Computed values

CuAg2FrTe2 (C2/m) by DFT (PBEsol) → volume per atom 36.7 Å3/atom
SrSiV2O8 (P-3) by DFT (PBEsol) → lattice parameter along the a axis 5.293 angstrom, unit cell dimension c 6.557 angstrom, density ρ 3.608 g cm⁻³, ⟨dNN⟩ 1.775 angstrom, smallest interatomic separation 1.643 angstrom
Fr2PdH6 (Fm-3m) by DFT (PBEsol) → conduction-band effective mass 1.19 mₑ
Zn3AuNi4 (Pmma), neutral nickel antisite on the zinc site (site 3 of 3), 32-atom cell, from the pure elements by DFT (r2SCAN) → formation energy 0.77 eV
SnInCu(110) surface (F-43m), 17.8 Å film by GAM → theoretical VBM–CBM gap 0.00 eV
SnPbSTe (P1) by DFT (PBEsol) → theoretical energy gap between occupied and unoccupied states 0.158 eV
Ag3Pt2(001) surface (I4/mmm), 10.3 Å film by r2SCAN+SOC → average DOS within approximately ±0.2 eV of the Fermi level 0.542 states/eV per atom
Sn3Si5 (P3m1) by DFT (PBEsol) → formation energy per atom 0.17 eV per atom
RuBa2LiO6 (Fm-3m) by DFT (PBEsol) (remark: doubtful) → formation energy per atom -2.00 eV per atom
BiNiTe (P3m1) by r2SCAN-L → theoretical VBM–CBM gap 0.00 eV
Bi2GaHf6(10-10) surface (P-62m), 13.1 Å film by r2SCAN+SOC → average DOS within approximately ±0.2 eV of the Fermi level 0.843 states/eV per atom
Li5CuO4 (C2/m) by WC (remark: doubtful) → direction-averaged hole mass mh (harmonic mean) 3.228 mₑ
ZnMg3O4 (C2/c), neutral vacancy on the magnesium sublattice (site 1 of 2), 32-atom cell by r2SCAN+D4 → cell spin magnetic moment 1.998 μB, max. atomic spin moment ms 0.226 μB
LaF2I (R-3m), neutral La vacancy, 32-atom cell by PBE0-1/3 → theoretical largest Eg near the Fermi energy 3.004 eV, theoretical energy gap between occupied and unoccupied states 0.000 eV, cell spin magnetic moment 1 μB, max. atomic spin moment ms 0.247 μB
L12 AuCu3 (Pm-3m), Ru substituting for Cu, 1 in 24 by DFT (PBEsol) → average DOS within approximately ±0.4 eV of the Fermi level 0.369 states/eV per atom
In5CoLa (P4/mmm) by optB86b-vdW → average DOS within approximately ±0.4 eV of the Fermi level 0.501 states/eV per atom